DFT results

Formula & Space group & Theory & Result \\
\hline
La$_3$RhIn$_3$Si$_2$ & P$\bar{6}$2m & r2SCAN & electrons per atom (filled shells, In 5s) 1.1; band centre from the Fermi level (filled shells, In 5s) -6.01 eV; electrons per atom (filled shells, In 5p) 1.9; band centre from the Fermi level (filled shells, In 5p) -2.92 eV; electrons per atom (filled shells, Si 3p) 2.9; band centre from the Fermi level (filled shells, Si 3p) -2.35 eV \\
monoclinic Li$_3$Sc$_2$(PO$_4$)$_3$ & - & r2SCAN & mean Bader charge (Li) 0.91 e; mean Bader charge (Sc) 2.20 e; mean Bader charge (P) 3.90 e; mean Bader charge (O) -1.57 e \\
ZnMn4O8 & R-3m & r2SCAN+U & largest spin moment within a sphere 4.14 μB \\
LaCu$_5$In$_7$ & Imm2 & r2SCAN & states at the Fermi level 0.29 per eV per atom \\
K$_4$Ag$_3$Br$_{10}$ & I4/mmm & r2SCAN+rVV10 & width of hyperbolic range 0.03 eV; mean interband ε2 from 800 to 2500 nm 7.9 \\
Mg3In5Ga3 & P-62m & r2SCAN & quadrupole coupling size (Ga) 21.4 MHz; highest NQR line (Ga) 11.3 MHz \\
Cs2LiSmBr6 & Fm-3m & r2SCAN+rVV10 & electron density of states mass 3.3 m_e; effective density of conduction states at 300 K 1.5e+20 per cm³; distance to the next conduction band 0.00 eV; hole mass 1.7 m_e; hole density of states mass 6.5 m_e; effective density of valence states at 300 K 4.2e+20 per cm³ \\
WI$_2$Cl$_2$ & Cmmm & r2SCAN+U+rVV10 & field gradient Vzz (Cl) 10.4 ×10²¹ V/m²; field gradient's asymmetry (Cl) 0.93; quadrupole coupling size (Cl) 20.6 MHz; highest NQR line (Cl) 11.7 MHz \\